1. tetragonal K<sub>2</sub>MgS<sub>4</sub>Si [I-42m]: r2SCAN+rVV10 energy of formation -1.38 eV per atom